Computed values

Al2CrMnO4Cl4 (Fmm2)
functional: LDA
remark: doubtful: it includes the strain energy of another functional's geometry
energy of mixing from CrAlO2Cl2 and MnAlO2Cl2 in the Pmm2 structure: -7.102 meV/atom